Simulation summary

According to optB88-vdW//rev-vdW-DF2, CHCHCH adsorbed on the Al/Rh-terminated RhAl(110) surface (remark: the same calculation in rev-vdW-DF2 missed its lab check) has a formation energy (against CH4(g) and H2(g)) of 3.79 eV.

According to r²SCAN+rVV10, a free-standing α-Al2O3(0001) slab (corundum, R-3c) with 8 cation layers (hkl in the 4.8 × 4.8 × 13.0 Å cell setting, 3 H2O/20 Å² adsorbed on each face) (remark: not checked against measurements) has a change from the bulk in the spacing between cation layers 1 and 2 (counted from the surface, mean of both faces) of -3.2 %, a change from the bulk in the spacing between cation layers 2 and 3 (counted from the surface, mean of both faces) of 3.1 %, a change from the bulk in the spacing between cation layers 3 and 4 (counted from the surface, mean of both faces) of -0.4 % and a change from the bulk in the spacing between cation layers 4 and 5 (counted from the surface, mean of both faces) of -0.1 %.